Simulation summary

Calculations on the (11-20) surface of Ni3Cu3Al2 (R-3m) (4.1 Å film) with MACE-MPA-0 (machine-learned potential) yield a surface energy of 1.62 J/m2.
With MACE-MPA-0 (machine-learned potential), we obtain for a B2 RuSi(110) slab (thickness t = 10.2 Å) a surface energy of 1.70 J/m2.
Calculations on the (010) surface plane of K2NaAlAs2 (potassium sodium aluminum arsenide) (Ibam, no. 72) (thickness t = 22.7 Å) with DFT-LDA (remark: doubtful: it includes the strain energy of another functional's geometry) yield a surface energy of 0.24 J/m2.
With SevenNet-l3i5+D3(BJ) (machine-learned potential), we obtain for the (0001) surface plane of ScInO3 (scandium indium oxide) (R-3, no. 148) (thickness t = 14.5 Å) a surface energy of 1.35 J/m2.
Calculations on an ordered PbS0.5Se0.5(11-20) slab (R-3m, no. 166) (thickness t = 4.2 Å) with r²SCAN (remark: doubtful: it includes the strain energy of another functional's geometry) yield a surface energy of 0.23 J/m2.
With PET-OMat-S (machine-learned potential), we obtain for an ordered Sc0.5Al0.5N(11-20) slab (R3m, no. 160) (thickness t = 9.7 Å) a surface energy of 1.35 J/m2.
With r²SCAN, we obtain for a fluorite-type Al2Cu(110) slab (Fm-3m, no. 225) (thickness t = 12.3 Å) a surface energy of 1.46 J/m2.
Calculations on the (100) surface plane of Sc5InN6 (scandium indium nitride) (C2/m, no. 12) (thickness t = 4.8 Å) with GGA-PBE yield a surface energy of 2.90 J/m2.